We ran r²SCAN+rVV10 on a 5-atom W cluster on TiN(111), with a full layer of NH in the places of the next N (lowest heaped or upright form) (remark: an idealized termination) and found that its smallest W-W separation within the cluster is 2.31 Å, its shortest bond length to surface N is 2.04 Å, its cluster net charge from Bader analysis is 2.41 e, its net spin magnetisation of the cluster by Hirshfeld partitioning is 0.4 μB and its energy to detach the cluster from the support with its shape held frozen (positive if bound) is 9.04 eV.

We ran r²SCAN+rVV10 on a 3-atom W cluster on bare WC(0001), ending in W (lowest-energy structure lying parallel to the surface) and found that its smallest W-W separation within the cluster is 2.43 Å, its shortest bond length to surface W is 2.46 Å, its cluster net charge from Bader analysis is -0.40 e, its net spin magnetisation of the cluster by Hirshfeld partitioning is 0.0 μB and its energy to detach the cluster from the support with its shape held frozen (positive if bound) is 12.94 eV.